Calculated properties

[r2SCAN+rVV10] amorphous HfO2 with 6.7 OH/nm², reaction O-[C4H12NSi]* + HfCl4 → O-HfCl3* + [C4H12NSi]Cl at a full inhibitor layer of bis(dimethylamino)dimethylsilane (bound by SiMe2(NMe2)2 + H* → SiC4H12N* + C2H7N; 1.7 per nm²), surface cell area 1.19 nm² (remark: an unconfirmed saddle; one patch of a glass that a learned potential made): transition-state Bader charge of the reacting O atom = -1.36 e, transition-state Bader charge of the reacting Si atom = 2.94 e, transition-state Bader charge of the reacting Hf atom = 2.48 e, transition-state Bader charge of the reacting Cl atom = -0.70 e
[TASK on r2SCAN geometries] GaAs (space group F-43m) doped with 3.4×10²⁰ cm⁻³ Sn occupying 1.56% of the Ga sublattice, non-SOC calculation, ordered array of neutral impurities, host at its undoped r2SCAN lattice constants (remark: not checked against measurements): VBM energy of the doped crystal relative to the pristine VBM, after alignment at the host cores = -0.019 eV, spectral weight retained by the valence band edge = 100 %, percentage contribution of tin to the valence band maximum (VBM) = 0.3 %, CBM shift upon doping, with host-core alignment = -0.067 eV, remaining spectral weight at the bottom of the conduction band = 88 %, Sn share of the CB edge = 4.5 %
[rev-vdW-DF2] SiH2I(ads) on Mo5Si3(110) with Si termination: d_min(Si–Mo), adsorbate Si to surface Mo = 2.45 Å, d_min(H–Mo), adsorbate H to surface Mo = 1.84 Å, longest silicon-hydrogen bond length in the adsorbate = 1.64 Å, internal Si-I bond length of the adsorbate = 2.51 Å
[r2SCAN with half a core hole] amorphous oxide of In and Ga in the atomic ratio 3:1, O atom (neighbours Ga at 1.92 Å (which has 5 O), In at 2.08 Å (5 O), In at 2.11 Å (5 O)), sample 1, generated by quenching, no defect introduced, smeared by 1 eV, energy axis anchored to the peak position measured for ZnO (remark: such values missed their lab check; a learned potential made the glass): X-ray absorption onset E_onset at the O K edge (0.25 Mb criterion) = 531.50 eV, absorption-weighted mean photon energy ⟨E⟩ at the O K edge from 528 to 548 eV = 538.53 eV, oxygen K-edge absorption peak energy (1st of 4 peaks) = 533.0 eV, O K-edge absorption peak energy (2nd of 4 peaks) = 534.6 eV, O K-edge XAS peak energy E_peak (3rd of 4) = 538.4 eV, location of the 4th of 4 maxima in the O K-edge absorption cross-section = 540.3 eV
[r²SCAN] diffusion of the Al vacancy along the Σ9 (221)[1-10] symmetric tilt grain boundary in CsCl-type NiAl (remark: not checked against measurements): defect segregation energy with respect to bulk NiAl (negative = bound) = -0.30 eV
[RPBE//rev-vdW-DF2] VSi2 (#180), (0001) surface plane (remark: not checked against measurements): work function = 4.03 eV; vs observed: VSi2 (P6222): work function = 3.2 eV (298 K)
[B3LYP-D4/C-PCM with no outer waters] [Ta(C5HF6O2)(OH)4](aq), distorted octahedral, singlet, ligand bound by 2 carbonyl O; ligand, in any protonation state: hexafluoroacetylacetonate: bond length r(O-H) at the H bearing the most positive charge = 0.970 Å, zero-point energy correction = 305.3 kJ mol⁻¹, CN(Ta) = 6
[PBEsol] centrosymmetric orthorhombic (Pbcn) HfO2 with Ce dopants on 6.25% of the metal sites, in-plane lattice fixed to the polar phase's (001) plane at -2% biaxial strain, most stable orientation of this phase, one Hf30Ce2O64 special quasirandom structure (remark: not checked against measurements): shortest axis of the pseudocubic unit cell = 4.944 Å, intermediate pseudo-cubic cell parameter = 5.142 Å, largest of the three pseudocubic cell lengths = 5.728 Å